Calculated properties

* monoclinic Ag2CoO4Sn (space group C2/m, monoclinic), spins alternating (010) planes: PW91+U largest local magnetic moment (spin contribution) 2.725 μB
* rhombohedral Sb3ScSe4Te2 (space group R3m, rhombohedral): PBE+D3(BJ) directionally averaged hole effective mass (harmonic mean) 0.309 mₑ
* Ga3V3N8 (space group P-6): DFT-PBEsol lattice parameter a 8.137 Å, c-axis lattice parameter 3.135 Å, density 4.378 g/cm3, mean NN distance 1.789 Å
* Sn3Ge8C (space group Pm): GFN1-xTB (tight binding) (remark: without LO-TO splitting) highest Γ-point phonon frequency 653 1/cm
* InGa2SbAs2 (space group P3m1): PET-OMAD-S (machine-learned potential) G_VRH 27.72 GPa, VRH Young's modulus 70.93 GPa, elastic stiffness c11 96.02 GPa, elastic stiffness c12 34.97 GPa, elastic stiffness c13 28.31 GPa, elastic stiffness c33 107.1 GPa
* rhombohedral GeN2Zn (space group R3m, rhombohedral), +1.6% biaxial strain in the (0001) plane: DFT-PBE total energy per atom referenced to zero strain 6.098 meV atom⁻¹, average of the two in-plane principal stresses (tension taken as positive) 4.886 GPa
* γ-NOTa, -0.8% uniaxial strain along [001]: DFT-PBEsol me* 1.12 mₑ
* orthorhombic HfSi (space group Cmmm, orthorhombic): LDA+SOC electronic DOS in a window of about ±0.2 eV centered on the Fermi energy 0.469 states/eV per atom
* NbCo2NiSi2 (space group Pmn21): DFT-PBE electronic DOS in a window of about ±0.4 eV centered on the Fermi energy 0.758 states/eV per atom
* Hg3Zn5S8 (space group P3m1), +1% biaxial strain in the (0001) plane: MACE-MPA-0 (machine-learned potential) V/N 22.9 Å^3/atom
* monoclinic AlB2N3 (space group Cm, monoclinic), +2% uniaxial strain along [001], other dimensions held: DFT-PBE static εr 8.7
* cubic Ir2MgSi (space group Fm-3m, cubic): MS2 (remark: doubtful: the average over energy may be far from the value at the Fermi level itself, and can even change the other way) electronic DOS in a window of about ±0.2 eV centered on the Fermi energy 0.358 states/eV per atom, mean Fermi velocity ⟨vF⟩ 3.331 10⁵ m/s